First-principles data

MnCrS2 (Pmma)
functional: r2SCAN meta-GGA
net magnetization: 0.00 Bohr magnetons per atom

FeF2 (P31m)
functional: DFT (PBE)
net magnetization: 0.00 Bohr magnetons per atom
experiment: FeF2 (amorphous): saturation moment per atom 1.3 μB (film, approximate; saturated at high field, below 21 K, magnetization)

SnTe (Pm-3m)
functional: HSEsol
net magnetization: 0.00 Bohr magnetons per atom

CoNi2H2 (Immm)
functional: r2SCAN meta-GGA
net magnetization: 0.00 Bohr magnetons per atom

BeSnF4 (P21/m)
functional: r²SCAN+rVV10
net magnetization: 0.00 Bohr magnetons per atom

Mn4FeCoAl2 (P-4m2)
functional: r²SCAN+rVV10
net magnetization: 0.23 Bohr magnetons per atom

KAlH4 (I4_1/a)
functional: r2SCAN meta-GGA
net magnetization: 0.00 Bohr magnetons per atom

Na4Fe5O10 (P-1)
functional: r²SCAN+U
remark: the magnetic order is undecided
net magnetization: 0.00 Bohr magnetons per atom

Hf3Fe4Ge4 (Immm)
functional: DFT-LDA
remark: the magnetic order is undecided
net magnetization: 0.00 Bohr magnetons per atom

Lu2Sn2O7 (Fd-3m)
functional: r2SCAN meta-GGA
net magnetization: 0.00 Bohr magnetons per atom

RbAlSb2 (P2_1)
functional: r²SCAN+rVV10
net magnetization: 0.00 Bohr magnetons per atom

W3Re2Si3C (P63/mcm)
functional: r2SCAN meta-GGA
net magnetization: 0.00 Bohr magnetons per atom

La2Th3O9 (P-3m1)
functional: DFT (PBE)
net magnetization: 0.00 Bohr magnetons per atom

C3S2Cl4 (P2_1/m)
functional: r²SCAN+D4
net magnetization: 0.00 Bohr magnetons per atom

Cs2KOsO6 (C2/m)
functional: r2SCAN meta-GGA
net magnetization: 0.00 Bohr magnetons per atom

brown phase BaNd2CuO5
functional: r2SCAN meta-GGA
remark: 4f moments left out; the magnetic order is undecided
net magnetization: 0.11 Bohr magnetons per atom